Simulation summary

1. a-InGaZnO4, H on metal at an O vacancy holding one H (charge +1): r2SCAN (remark: such values missed their lab check, which had only other elements; a learned potential made the glass; some sites aren't minima in HSE06; some sites include a lasting rearrangement of the glass) size of the quadrupole coupling C_Q of ²H (mean over the 8 sites where it's bonded to 2 In) 0.051 MHz, size of the quadrupole coupling C_Q of ²H (mean over the 7 sites where it's bonded to 1 In and 1 Ga) 0.056 MHz, size of the quadrupole coupling C_Q of ²H (mean over the 3 sites where it's bonded to 1 In, 1 Ga and 1 Zn) 0.060 MHz, size of the quadrupole coupling C_Q of ²H (mean over the 9 sites where it's bonded to 1 In and 1 Zn) 0.053 MHz, size of the quadrupole coupling C_Q of ²H (mean over the 3 sites where it's bonded to 1 In and 2 Zn) 0.035 MHz, size of the quadrupole coupling C_Q of ²H (mean over the 3 sites where it's bonded to 2 Zn) 0.061 MHz